Calculated properties

Task: estimate the r2SCAN+rVV10 result for sodium stannate (C2/m).
Answer: magnetization M 0.00 μB per atom

Task: estimate the r2SCAN+rVV10 result for MnClF (P3m1).
Answer: magnetization M 0.00 μB per atom

Task: estimate the r2SCAN result for ErRh2B2C (I4/mmm) (remark: 4f moments left out).
Answer: magnetization M 0.00 μB per atom

Q: What does r2SCAN give for Nd2RhSn6 (I4mm) (remark: 4f moments left out)?
A: The magnetization M is 0.00 μB per atom.

Task: estimate the r2SCAN+D4 result for ThTeO4 (P21/c).
Answer: magnetization M 0.00 μB per atom

Task: estimate the r2SCAN result for CsSb2F7 (C2/c).
Answer: magnetization M 0.00 μB per atom

Q: What does PBE give for La2Os (I4/mmm)?
A: The magnetization M is 0.00 μB per atom.

Q: What does r2SCAN+rVV10 give for Mg2InNbO6 (P-1)?
A: The magnetization M is 0.00 μB per atom.

Q: What does r2SCAN+rVV10 give for köttigite (Zn3(AsO4)2·8H2O)?
A: The magnetization M is 0.00 μB per atom.

Task: estimate the r2SCAN+rVV10 result for Y2GeI2 (R3m).
Answer: magnetization M 0.00 μB per atom

Q: What does r2SCAN give for Sr2BiF (P21/c)?
A: The magnetization M is 0.00 μB per atom.

Task: estimate the r2SCAN+rVV10 result for TmCuTe2 (P3m1) (remark: 4f moments left out).
Answer: magnetization M 0.00 μB per atom